{"formula": "hexagonal La2O3", "sg": "P-3m1", "case": "Re on La's site, with the pure elements as reservoirs", "xc": "r2SCAN with HSE06 band edges", "remark": "not checked against measurements", "defect formation enthalpy with the Fermi energy at midgap [eV]": 6.84, "most stable charge state with the Fermi level at midgap [e]": 2}
{"formula": "interstitial oxygen in amorphous InGaZnO4", "case": "site relaxing to a peroxide at q = 0, d(O–Zn) = 1.94 Å and d(O–In) = 2.19 Å on the first O, d(O–In) = 2.16, 2.20, 2.30 Å on the second", "xc": "r²SCAN", "remark": "a learned potential made the glass; not checked against measurements, and a related check on crystals missed; the RPA puts such levels lower in energy; one site in one model", "Ec − ε(0/2−) [eV]": 0.59}
{"formula": "the gas-phase reaction PCl5 → PCl4 + Cl", "xc": "ωB97M-V//PBE0-D3(BJ)", "reaction enthalpy for bond cleavage at 298 K [kJ mol⁻¹]": 234.0, "reaction Gibbs free energy at 298 K and 1 bar [kJ mol⁻¹]": 185, "reaction Gibbs free energy at 500 K and 1 bar [kJ mol⁻¹]": 152, "reaction Gibbs free energy at 700 K and 1 bar [kJ mol⁻¹]": 119}
{"formula": "[Ce(C2H4NO2)(OH)(H2O)5]⁺ dissolved in water", "case": "distorted dodecahedral, doublet, ligand bound by 1 amine N and 1 carboxyl O; ligand, in any protonation state: glycinate", "xc": "B3LYP-D4/C-PCM with no outer waters", "distance from the most positive H to its bonded O atom [Å]": 0.970, "ZPE [kJ mol⁻¹]": 516.4, "number of atoms directly bonded to the cerium atom": 8}
{"formula": "initially bare anatase TiO2(101), after replacing 5.2 O per nm² by S", "case": "reaction O(surface) + H2S(g) → S(surface) + H2O(g), 1.16 nm^2 surface supercell", "xc": "RPBE//r2SCAN+rVV10", "remark": "not checked against measurements", "integral reaction energy at this coverage, averaged from zero coverage [eV]": 0.39, "incremental reaction energy, averaged from 3.4 per nm² up to this coverage [eV]": 0.42}
{"formula": "amorphous SiO2 film surface with an areal OH density of 4.1/nm²", "case": "reaction Ru(cymene)(chd) → Ru(cymene)* + chd (with further changes of bonds; Ru(cymene)(chd) = (1,3-cyclohexadiene)(p-cymene)ruthenium), 1.45 nm² supercell, gas pressure 10 Pa", "xc": "transition-state theory on r2SCAN+rVV10", "remark": "this method missed its lab check on sticking probabilities; a lower path may exist; one patch of a glass that a learned potential made; other bonds change too; the products lie above the transition state; the saddle may be that of another motion; the slab has a lower form; with estimated vibrations", "activation energy for reaction out of the adsorbed state from the Arrhenius equation at 250 °C [eV]": 1.69, "log10(ν / s⁻¹) of the reaction out of the adsorbed state at 250 °C": 12.0, "log10 of the first-order rate constant for reaction of the adsorbed species, in s⁻¹, at 250 °C": -4.3, "log10 of the reactive sticking coefficient at 250 °C": -13.0}
{"formula": "isolated neutral K–Hg diatomic system", "case": "CM-frame energies, classical scattering off the repulsive wall of the lowest electronic state found", "xc": "scalar-relativistic MP2", "remark": "not checked against measurements", "momentum-transport cross section for collisions at 100 eV [Å²]": 4.67, "momentum-transport cross section for collisions at 300 eV [Å²]": 2.84, "momentum-transport cross section for collisions at 1000 eV [Å²]": 1.55}
{"formula": "trisilylamine adsorbed on Si0.5Ge0.5(100)-(2×1), with one Cl on each dimer atom", "case": "molecularly adsorbed at 0.82 per nm²", "xc": "r2SCAN+rVV10", "remark": "one random arrangement of the alloy; at best metastable, as a reacted form is lower in r2SCAN+rVV10", "shortest nonbonded Si···Cl distance between adsorbate Si and surface Cl [Å]": 3.39}
{"formula": "first transition state in the aqueous cleavage of the Si-N bond of SiH-NH at a corner of the cage Si4(NH)6, whose other corners bear H (a cluster model of silicon nitride) by OH⁻", "case": "3 further explicit waters, etchant at 1 mol/L, associative path; at this point: Si-O forms", "xc": "B3LYP-D4/C-PCM", "Si–N(leaving group) distance [Å]": 1.784, "absolute value of the imaginary frequency [cm-1]": 136, "d(Si–O) of the forming bond [Å]": 2.458, "bond angle between the attacking and departing groups [°]": 175}
{"formula": "polar Pca2₁ phase of ZrO2 with 6.25 cat.% Y and compensating vacancies on 1.56% of O sites", "case": "(001) film, 0% biaxial strain, Zr30Y2O63 SQS cell, homogeneous polarization switching via Pbcm with O crossing the cation planes", "xc": "HSE06 on r2SCAN+rVV10 geometries", "calculated band gap (at the transition state) [eV]": 4.67}
{"formula": "diamond cubic Si", "sg": "Fd-3m", "case": "Er on Si's site, charge -1, Er relaxed off the site, no free-carrier scattering, 1e20 defects/cm³", "xc": "HSE06 (partly with r2SCAN force constants) + T-matrix and Boltzmann transport", "remark": "the same calculation in r2SCAN missed its lab check on dopants that give free carriers; from a small supercell, whose images affect the defect strongly; rough, as an atom is too loosely held to be harmonic", "phonon thermal conductivity at 200 K [W/mK]": 44.4, "phonon thermal conductivity at 400 K [W/mK]": 31.9, "phonon thermal conductivity at 600 K [W/mK]": 25.6}
{"formula": "In2Se3 monolayer (α-In2Se3 type)", "case": "ε_biaxial = -2%, optimised from a polar initial guess, 4-coordinated metal side down and 6-coordinated side up", "xc": "GGA-PBEsol", "remark": "not checked against measurements; another form is lower than the polar one", "lattice parameter a [Å]": 3.943, "thickness between the outermost atomic planes [Å]": 6.85, "height of the middle anion above the metals' mean [Å]": 0.414, "out-of-plane 2D polarization (positive upward) [pC/m]": -11.11, "electric potential of the vacuum above relative to the vacuum below [V]": -1.255, "mean in-plane 2D stress (positive if tensile) [N/m]": -2.06}
{"formula": "gaseous ethoxytrimethylsilane (SiMe3(OEt))", "case": "Si atom (bonded to O and 3 C), free gas-phase molecule", "xc": "r2SCAN+rVV10", "d(Si–O) [Å]": 1.65, "shortest Si–C bond length [Å]": 1.86, "longest Si–C bond length [Å]": 1.87}
{"formula": "first intermediate along the reaction coordinate for breaking the Si-N bond of Si(NH2)3-NHSi(NH2)3 (a cluster representing silicon nitride) with OH⁻ in aqueous medium", "case": "3 further explicit waters, etchant at 1 mol/L, associative path; at this point: adduct", "xc": "ωB97M-V/SMD//B3LYP-D4", "WBI of the Si–N bond to the leaving group": 0.68, "intrinsic atomic orbital partial charge on the central silicon atom [e]": 1.69, "IAO atomic charge on the departing N atom [e]": -1.17, "Wiberg bond index of the newly formed Si–O bond": 0.54}
{"formula": "yttrium ruthenium phosphide YRu2P2", "sg": "I4/mmm", "case": "relaxed using the r2SCAN functional", "xc": "r²SCAN", "areal ballistic conductance for transport normal to the (001) plane [×10¹⁵ S/m²]": 0.569, "areal ballistic conductance for transport normal to the (100) plane [×10¹⁵ S/m²]": 0.412, "areal ballistic conductance for transport normal to the (110) plane [×10¹⁵ S/m²]": 0.393, "areal ballistic conductance for transport normal to the (101) plane [×10¹⁵ S/m²]": 0.444, "areal ballistic conductance for transport normal to the (111) plane [×10¹⁵ S/m²]": 0.421}
{"formula": "gaseous YF3", "case": "name: yttrium trifluoride", "xc": "PBE0-D3(BJ)//ωB97X-D3(BJ)", "remark": "not checked against measurements", "vertical ionization potential [eV]": 12.85, "vertical electron affinity EA_v [eV]": 0.89, "adiabatic electron affinity (EA_a) [eV]": 1.06, "vertical detachment energy of the anion [eV]": 1.31}
{"formula": "Ag/Ag(111), single adatom at a B-type step", "xc": "r2SCAN+rVV10", "dNN(Ag) at the step foot [Å]": 2.72, "adatom Bader charge at the step's foot [e]": -0.01, "Hirshfeld local magnetic moment magnitude at the bottom of the step [Bohr magnetons]": 0.00}
{"formula": "a-In–Ga–Zn–O with cation ratio In:Ga:Zn = 1:1:2", "case": "O atom (neighbours Zn at 1.99 Å (which has 5 O), In at 2.15 Å (6 O), In at 2.16 Å (5 O); 3.19 Å from the defect) at an O vacancy holding one H (charge 0; as H on metal; the missing O was bonded to 1 In, 1 Ga and 2 Zn; nearest metals In at 2.0 Å, In at 2.0 Å, Zn at 2.1 Å, Ga at 2.6 Å and Zn at 3.3 Å)", "xc": "HSE06 on r2SCAN geometries", "remark": "a learned potential made the glass; it may ionize in a larger cell; this form is never the stable one in HSE06", "s-projected atomic spin population (PAW sphere) [electrons]": 0.006, "p component of the local spin magnetization in the PAW sphere [electrons]": 0.035}
{"formula": "wurtzite AlN alloyed with Mg and Si at 8.33% and 8.33% of the cation sites, respectively", "case": "single-domain (0001) epitaxial film, +3% biaxial strain, alloy modeled by one Al40Mg4Si4N48 SQS", "xc": "DFT-LDA", "remark": "the same calculation in r2SCAN+rVV10 missed its lab check", "piezoelectric modulus d33,f of a laterally clamped film along the surface normal [pm/V]": 9.19}
{"formula": "gaseous FeO(OH)2⁺", "case": "quartet, cation of: dihydroxooxoiron", "xc": "PBE0-D3(BJ)//ωB97X-D3(BJ)", "remark": "a ground state's spin is unsure", "quartet-to-sextet electronic energy change [eV]": 0.31}
{"formula": "Al/Sc-terminated (111) face of Al3Sc with one bromine atom substituted at a top-layer aluminum site", "case": "Br shifts off the site during geometry optimization", "xc": "BEEF-vdW on rescaled rev-vdW-DF2 geometries", "remark": "the same calculation in rev-vdW-DF2 missed its lab check on pure metals; metastable, as the impurity lies lower away from the site", "E_f(Br_Al) vs. HBr(g) − 0.5 H2(g) and solid Al [eV]": -0.60, "segregation energy E_seg with respect to the same type of site at a depth of 4.9 Å (negative if this site is favoured) [eV]": -2.58}
{"formula": "slab model of the monoclinic ZrO2 (111) surface (P21/c, free-standing, 8 cation layers)", "case": "O → 2 F substitution, 4 per 49 Å² on each side", "xc": "r2SCAN+rVV10", "remark": "the same calculation in HSE06 missed its lab check; the k-mesh can miss a band edge", "ionization energy from the bulk VBM averaged over both surfaces [eV]": 9.79}
{"formula": "zinc-blende boron arsenide", "case": "Si incorporated on the B sublattice, defect charge of +1", "xc": "HSE", "interatomic separation r(Si-As) for the 4 As atoms closest to Si [Å]": 2.27, "harmonic silicon–arsenic stretch constant for the 4 closest arsenic atoms [eV/Å²]": 12.8}
{"formula": "reaction AlH2(EtCp)* → AlH2* + (EtCp)* on Al/Ni-terminated NiAl(110)", "xc": "harmonic transition-state theory on RPBE//rev-vdW-DF2", "remark": "the saddle has no imaginary mode on a rigid slab; the barrier may be far too high, as the path may not begin at the reactant's lowest pose; DFT didn't follow the whole path; the saddle is mainly another motion than the bond's breaking", "log10(k1/s⁻¹), forward step, T = 200 °C": -1.6, "log10(k1/s⁻¹), forward step, T = 300 °C": 0.7, "log10(k1/s⁻¹), forward step, T = 400 °C": 2.4, "log10 of the reverse rate constant in s⁻¹ at 300 °C, per site at unit coverages": 9.4, "log10 of the fraction of gas-phase collisions with the surface that lead to reaction at 300 °C": -6.3}
{"formula": "the reaction CH2NC* → CHNC* + H* on Si-terminated IrSi(011) (axes b < a < c)", "xc": "rev-vdW-DF2", "remark": "not checked against measurements", "ΔE_rxn (species adsorbed separately) [eV]": 0.56}
{"formula": "Re + OH dissociation channel of the isolated Re(OH) molecule", "xc": "r2SCAN-D4//ωB97X-D3(BJ)", "remark": "not checked against measurements; includes a large, rough spin-orbit shift", "dissociation energy at 0 K [eV]": 3.80}
{"formula": "interstitial Ga atom in amorphous hydrogenated silicon carbonitride, a-SiCN:H, containing 39 at.% H", "case": "q = +3, average of the lowest-energy sites of the cells", "xc": "r²SCAN", "remark": "this method missed its lab check; the glass is a bond-switching model", "first-neighbour distance of the Ga atom [Å]": 1.74}
{"formula": "charge-compensated Y/Ce co-doped polar orthorhombic ZrO2 (Pca2_1) with Y on 12.5% and Ce on 6.25% of cation sites and vacancies on 3.12% of O sites", "case": "stress-free, Zr26Y4Ce2O62 SQS supercell, one configuration", "xc": "r2SCAN+rVV10", "remark": "the polar phase is strongly distorted", "a lattice parameter [Å]": 5.263, "unit-cell edge b [Å]": 5.147, "unit-cell edge c [Å]": 5.143}
{"formula": "isolated neutral Be–Tl diatomic system", "case": "beryllium projectile, thallium target at rest, energies in the laboratory system, classical scattering by the repulsive branch of the lowest state identified", "xc": "scalar-relativistic r2SCAN", "remark": "not checked against measurements", "nuclear stopping power per unit atomic number density at 104 eV [eV Å²]": 22.6, "nuclear stopping power per unit atomic number density at 313 eV [eV Å²]": 38.0, "nuclear stopping power per unit atomic number density at 1044 eV [eV Å²]": 57.8, "nuclear stopping power per unit atomic number density at 3132 eV [eV Å²]": 75.9}
{"formula": "gas-phase dissociative ionization e⁻ + In(O)Me → InMe + O⁺ + 2 e⁻", "xc": "B2GP-PLYP-D3(BJ)//ωB97X-D3(BJ)", "remark": "not checked against measurements", "reaction threshold energy from thermochemistry at 0 K [eV]": 17.10}
{"formula": "amorphous Ga2O3", "case": "O atom (bonded to 3 Ga; 3.95 Å from the defect) at interstitial H (charge -1; as a hydroxyl; nearest metals Ga at 2.5 Å, Ga at 2.6 Å, Ga at 2.6 Å, Ga at 2.7 Å and Ga at 3.0 Å)", "xc": "r²SCAN", "remark": "such values missed their lab check; a learned potential made the glass; metals trap two of the electrons, and in HSE06 such forms are almost never as stable as charge +1", "nuclear quadrupole coupling constant C_Q of ¹⁷O [MHz]": 5.47, "EFG asymmetry parameter η": 0.47}
{"formula": "reactant complex of the gas-phase reaction HfCpCl3 + Si(NH2)4 → Hf(NH2)CpCl2 + SiCl(NH2)3", "case": "singlet; second reactant: a molecular model of an amino group; surface modeled: silicon nitride", "xc": "r2SCAN-D4//ωB97X-D3(BJ)", "remark": "not checked against measurements", "relative enthalpy ΔH at 298 K (isolated reactants taken as zero) [kJ mol⁻¹]": -115.9}